[r²SCAN] Ti3Al5 (Pmmm): net magnetic moment μ = 0.00 μB per atom
[r2SCAN+U] Cr4Li2Si4O13 (P-1): net magnetic moment μ = 0.00 μB per atom
[r²SCAN] V5As3 (P63/mcm) (remark: the magnetic order is undecided): net magnetic moment μ = 0.00 μB per atom
[r2SCAN0] ScGeTe4 (Cmc21): net magnetic moment μ = 0.00 μB per atom
[r²SCAN] Pt3CoNb4 (Pmm2): net magnetic moment μ = 0.08 μB per atom
[r2SCAN+rVV10] Bi2Ba5Te2S6 (P-3m1): net magnetic moment μ = 0.00 μB per atom
[r²SCAN] Hf2AlSi2 (Pbam): net magnetic moment μ = 0.00 μB per atom
[r2SCAN+rVV10] 1T-ZrSe2 (P-3m1): net magnetic moment μ = 0.00 μB per atom
[r2SCAN+rVV10] Sr3Cs2Br8 (C2/m): net magnetic moment μ = 0.00 μB per atom
[r²SCAN] MnNi5 (C2/m): net magnetic moment μ = 1.18 μB per atom
[r²SCAN] TiNiGa (P-62m) (remark: the magnetic order is undecided): net magnetic moment μ = 0.05 μB per atom
[r²SCAN] C15 HfCo2 (Fd-3m): net magnetic moment μ = 0.68 μB per atom